Calculations on MoCo2Al (Fm-3m, cubic) with PET-OMat-S (machine-learned potential) yield an E_form of -0.20 eV atom⁻¹.
Calculations on tantalum at the niobium position in Nb3Ru (Pm-3n, cubic) (1 in 24) with HSE06 hybrid DFT yield an energy of substitution of -0.11 eV.
With HSE06 hybrid DFT, we obtain for a neutral zinc-on-cadmium antisite in a sheet of CdZn2Se3 (36-atom cell) an ionization potential (IP) of 6.63 eV.
With HSE12s, we obtain for the (10-10) surface of Sc6PtSe2 (P-62m) (6.5 Å film) a computed band gap of 0.00 eV.
With WC, we obtain for a (110)-oriented Ba2LaAu surface (P4mm, tetragonal) (11.1 Å film) (remark: doubtful: it includes the strain energy of another functional's geometry) a γ_surf of 0.70 J/m2.
With PET-OMat-S (machine-learned potential), we obtain for the neutral calcium vacancy in Ca3AuAl3Ge2 (P31m, trigonal) (27-atom cell, from the pure elements) a formation enthalpy of 2.61 eV.
With DFT-LDA, we obtain for nickel at the gallium position in MnGaGe (P4/nmm, tetragonal) (1 in 8) (remark: doubtful) a M_tot per cell of 15.6 μ_B.
Calculations on a neutral lanthanum-on-aluminum antisite (site 2 of 5) in La2AgAl7 (P-4m2, tetragonal) (40-atom cell) with r2SCAN meta-GGA yield a N(E) within ~0.4 eV of E_F of 0.380 states/eV per atom.
Calculations on a (001)-oriented Ir2NiO6 surface (P42/mnm, tetragonal) (9.2 Å film) with DFT (PBEsol) yield a WF of 5.14 eV.
Calculations on iron at the vanadium position in ZrVN2 (I41/amd, tetragonal) (1 in 8) with DFT (PBEsol) (remark: not the ground state) yield a N(E) within ~0.4 eV of E_F of 0.650 states/eV per atom, a spin polarization near the Fermi level of 27.11 %, a M_tot per cell of 10.53 μ_B and a largest on-site spin moment of 2.991 μ_B.
Calculations on gallium at the boron position (9-fold site) in Ta3B4 (Immm, orthorhombic) (1 in 20) with DFT-LDA yield a N(E) within ~0.4 eV of E_F of 0.285 states/eV per atom.
Calculations on Li6AsPS2Se6 (Cm, monoclinic) with CAM-B3LYP (remark: doubtful: it includes the strain energy of another functional's geometry) yield a mixing energy relative to Li3PSSe3 and Li3AsSSe3 in the Cm structure of 0.556 meV atom⁻¹.